Calculated properties

Formula & Functional & Minimum bond length from adsorbed-species aluminum to surface titanium [Å] & Shortest bond from adsorbate Al to surface Al [Å] & Minimum bond length from adsorbed-species oxygen to surface aluminum [Å] & d_Al–C of the adsorbed species [Å] & Length of the longest C-C bond within the adsorbed species [Å] & d_Al–O of the adsorbed species [Å] \\
\hline
surface-bound Al(CH3CH(CH3)O)(C2H5) on Al3Ti (110), Al-terminated & rev-vdW-DF2 & 2.71 & 2.82 & 1.88 & 1.99 & 1.54 & 1.88 \\